Simulation summary

Task: estimate the PBEsol result for trigonal ZnCdSrAs2 [P3m1] ((0001) biaxial strain, ε = +1%).
Answer: cell length a 4.363 Å, lattice parameter c 7.216 Å, ρ 5.796 g/cm^3, mean nearest-neighbour distance 2.739 Å, minimum first-shell distance around Sr 3.127 Å and longest center-to-vertex distance in the Sr coordination polyhedron 3.137 Å

Task: estimate the AM05 result for tetragonal PdCoRuSi6 [I4mm].
Answer: density of states within about 0.2 eV of the Fermi energy 0.409 states/eV per atom

Task: estimate the LDA result for trigonal germanium carbide (GeC) [P3m1].
Answer: hole effective mass mh* harmonically averaged over directions 0.490 m0

Q: What does PBE+D3(BJ) give for trigonal stannic oxide (SnO2) [P-3m1]?
A: The E_form is -1.56 eV/atom.
Experiment gives SnO2 (rutile, P42/mnm) a formation enthalpy of -138.8 kcal/mol.

Task: estimate the LDA result for trigonal Pb3Sn [P3m1] (at 1.5 GPa).
Answer: Fermi velocity averaged over the Fermi surface 4.489 10⁵ m/s

Task: estimate the HSE06@PBE result for tetragonal Hf2PbBaO6 [P4/mmm].
Answer: calculated VBM–CBM gap 4.86 eV

Q: What does SCAN give for rhombohedral gallium(III) phosphide (GaP) [R-3m]?
A: The calculated VBM–CBM gap is 1.08 eV.
Measurements on GaP (F-43m) find a band gap of 2.3 eV (p-type).

Task: estimate the PBEsol result for cubic CeOS [F-43m] (remark: without LO-TO splitting).
Answer: highest phonon wavenumber at q = 0 (without LO–TO splitting) 325 cm⁻¹

Task: estimate the TPSS result for monoclinic In2GaSb2Bi [Cm] (remark: doubtful: it includes the strain energy of another functional's geometry).
Answer: E_form -0.02 eV/atom

Q: What does PBEsol0 give for zinc blende gallium(III) nitride [F-43m]?
A: The calculated VBM–CBM gap is 3.33 eV.
In experiments on GaN (F-43m), the band gap is 3.3 eV (zincblende, low temperature).

Task: estimate the PBE+D3(BJ) result for PbAl2TiO6 [P-3m1].
Answer: atomic volume 11.4 Å^3/atom

Task: estimate the PBE result for orthorhombic ordered Ba0.5Sr0.5CuO2 [Amm2] (-0.8% axial strain in the [100] direction).
Answer: atomic volume 16.0 Å^3/atom